First-principles data

At the r2SCAN+rVV10 level, O-deficient, Mn-doped monoclinic Hf0.5Zr0.5O2 (P21/c), 3.12% of cation sites holding Mn and 1.56% of O sites empty for charge neutrality (fully relaxed Zr16Hf15MnO63 supercell, one special quasi-random structure) shows an effective coordination number of manganese of 5.7, a mean bond distance of Mn to its bonded neighbours of 2.167 angstrom, an effective coordination number of hafnium of 6.7, a mean bond distance of Hf to its bonded neighbours of 2.124 angstrom, an effective coordination number of zirconium of 6.6 and a mean bond distance of Zr to its bonded neighbours of 2.137 angstrom. At the r2SCAN+rVV10 level, tetragonal (P42/nmc) ZrO2 with Mn on 3.12% of the cation sites and compensating vacancies on 1.56% of the O sites (stress-free, one quasi-random Zr31MnO63 cell) shows an effective coordination number of manganese of 5.2, a mean bond distance of Mn to its bonded neighbours of 2.157 angstrom, an effective coordination number of zirconium of 6.7, a mean bond distance of Zr to its bonded neighbours of 2.155 angstrom, an effective coordination number of oxygen of 3.4 and a mean bond distance of O to its bonded neighbours of 2.155 angstrom. According to r2SCAN+rVV10, ZrO2 in the tetragonal P42/nmc structure with Mn replacing 9.38% of the cations, charge-balanced by vacancies on 4.69% of the O sites (fully relaxed Zr29Mn3O61 supercell, one special quasi-random structure) (remark: an electronic state is unsure) has an effective coordination number of manganese of 5.6, a mean bond distance of Mn to its bonded neighbours of 2.173 angstrom, an effective coordination number of zirconium of 6.7, a mean bond distance of Zr to its bonded neighbours of 2.153 angstrom, an effective coordination number of oxygen of 3.5 and a mean bond distance of O to its bonded neighbours of 2.155 angstrom. At the r2SCAN+rVV10 level, the nonpolar orthorhombic Pbcn polymorph of HfO2 at an Mn cation fraction of 6.25% and a compensating O-vacancy site fraction of 3.12% (fully relaxed Hf30Mn2O62 supercell, one special quasi-random structure) shows an effective coordination number of manganese of 4.8, a mean bond distance of Mn to its bonded neighbours of 2.103 angstrom, an effective coordination number of hafnium of 5.7, a mean bond distance of Hf to its bonded neighbours of 2.075 angstrom, an effective coordination number of oxygen of 2.9 and a mean bond distance of O to its bonded neighbours of 2.078 angstrom.